compound; space group; case; theory; remark; result
AsMgPSr₂; No. 36; electrons as charge carriers; HSE06 + spin-orbit coupling; -; "Seebeck coefficient at 300 K (doping 1e+18 per cm³) -402 μV/K; Seebeck coefficient at 300 K (doping 1e+19 per cm³) -212 μV/K; Seebeck coefficient at 300 K (doping 1e+20 per cm³) -77 μV/K; Seebeck coefficient at 300 K (doping 1e+21 per cm³) -32 μV/K"
LaAsO4; I41/a; electrons; HSE06 + spin-orbit coupling; -; "Seebeck coefficient at 600 K (doping 1e+18 per cm³) -705 μV/K; Seebeck coefficient at 600 K (doping 1e+19 per cm³) -508 μV/K; Seebeck coefficient at 600 K (doping 1e+20 per cm³) -323 μV/K; Seebeck coefficient at 600 K (doping 1e+21 per cm³) -160 μV/K"
O₁₂SeY₆; No. 148; electrons as charge carriers; r2SCAN + spin-orbit coupling; -; "Seebeck coefficient at 300 K (doping 1e+18 per cm³) -501 μV/K; Seebeck coefficient at 300 K (doping 1e+19 per cm³) -305 μV/K; Seebeck coefficient at 300 K (doping 1e+20 per cm³) -132 μV/K; Seebeck coefficient at 300 K (doping 1e+21 per cm³) -39 μV/K"
AuSbO3; C2/m; -; r2SCAN + spin-orbit coupling; The undoped crystal's own electrons and holes change the coefficient by 10 μV/K or more up to 10²⁰ per cm³ at 300 K, up to 10²⁰ at 600 K and up to 10²¹ at 900 K, and the second set's often at heavier doping and lower temperature too. Those values, of which some even have their sign reversed, hang on the overlap, and on giving electrons and holes the same relaxation time. r2SCAN can close a real gap. HSE06 gives these bands a gap of 0.44 eV; "undoped conductivity over relaxation time (300 K) 3.8 ×10¹⁸ per Ω m s; undoped conductivity over relaxation time (600 K) 7.2 ×10¹⁸ per Ω m s; undoped conductivity over relaxation time (900 K) 11 ×10¹⁸ per Ω m s"
niobium manganese phosphide (NbMnP); No. 62; -; r2SCAN; without LO-TO splitting; highest zone-center phonon 400 cm⁻¹
scandium sesquiselenide (Sc₂Se₃); No. 12; -; r2SCAN + spin-orbit coupling; The undoped crystal's own electrons and holes change the coefficient by 10 μV/K or more up to 10¹⁸ per cm³ at 900 K, and the second set's often at heavier doping and lower temperature too. Those values hang on the gap, and on giving electrons and holes the same relaxation time. r2SCAN usually makes a gap too narrow. HSE06 gives these bands a gap of 1.24 eV; "undoped Seebeck coefficient with scattering by density of states (600 K) 247 μV/K; undoped Seebeck coefficient with scattering by density of states (900 K) 168 μV/K"
MoO₁₂Se₃Y₂; No. 2; -; r2SCAN; -; "strongest infrared line 568 cm-1; strongest infrared line's intensity 1641 km/mol; total infrared intensity 14274 km/mol; highest polar longitudinal frequency 963 cm-1"
intermetallic NiPt₃; No. 123; -; r2SCAN; -; "percent change of axes for 1 percent of volume (a) 0.30; percent change of axes for 1 percent of volume (c) 0.40"
O₆ScTeY; No. 163; evaluated at temperature T = 300 K; r2SCAN; -; "frequency below which heat is carried in 100 nm grains (50%) 88 cm-1; frequency below which heat is carried in 100 nm grains (90%) 228 cm-1"
potassium yttrium polyphosphate (KYP₄O₁₂); No. 15; evaluated at temperature T = 600 K; r2SCAN; -; "median free path (heat carriers) 1.7 nm; median speed (heat carriers) 2.4 km/s; median lifetime (heat carriers) 0.79 ps"
zirconium phosphate sulfate (Zr₂(PO₄)₂(SO₄)); No. 9; -; r2SCAN; signs depend on the cell's orientation; "piezoelectric strain coefficient (d31) 0.1 pC/N; piezoelectric strain coefficient (d32) -0.1 pC/N; piezoelectric strain coefficient (d33) -0.1 pC/N; piezoelectric strain coefficient (d35) 1.2 pC/N"
zinc tetraphosphide (ZnP₄); No. 92; -; r2SCAN + spin-orbit coupling; The undoped crystal's own electrons and holes change the coefficient by 10 μV/K or more up to 10¹⁸ per cm³ at 900 K, and the second set's often at heavier doping and lower temperature too. Those values hang on the gap, and on giving electrons and holes the same relaxation time. r2SCAN usually makes a gap too narrow. HSE06 gives these bands a gap of 1.55 eV; "undoped Seebeck coefficient (600 K) 164 μV/K; undoped Seebeck coefficient (900 K) 64 μV/K"
zinc palladium platinum oxide (ZnPd₂PtO₆); No. 65; -; r2SCAN; -; "mean phonon frequency (Zn) 134 cm-1; mean phonon frequency (Pd) 258 cm-1; mean phonon frequency (Pt) 168 cm-1; mean phonon frequency (O) 499 cm-1"
wurtz-stannite CdCu₂Se₄Si; -; hole-type charge carriers; r2SCAN + spin-orbit coupling; The undoped crystal's own electrons and holes change the coefficient by 10 μV/K or more up to 10¹⁸ per cm³ at 900 K, and the second set's often at heavier doping and lower temperature too. Those values hang on the gap, and on giving electrons and holes the same relaxation time. r2SCAN usually makes a gap too narrow. HSE06 gives these bands a gap of 1.53 eV; "highest power factor over relaxation time (300 K) 8.6 ×10¹⁰ W/(m K² s); highest power factor over relaxation time (600 K) 27 ×10¹⁰ W/(m K² s); highest power factor over relaxation time (900 K) 42 ×10¹⁰ W/(m K² s)"
calcium ruthenium germanide (CaRu₂Ge₂); No. 139; -; r2SCAN; -; phonon energy below which half of the resistivity at 77 K lies 12 meV
BiCuF₂S; No. 63; electrons as charge carriers; HSE06 + spin-orbit coupling; -; "Seebeck coefficient at 300 K (doping 1e+18 per cm³) -441 μV/K; Seebeck coefficient at 300 K (doping 1e+19 per cm³) -247 μV/K; Seebeck coefficient at 300 K (doping 1e+20 per cm³) -90 μV/K; Seebeck coefficient at 300 K (doping 1e+21 per cm³) -35 μV/K"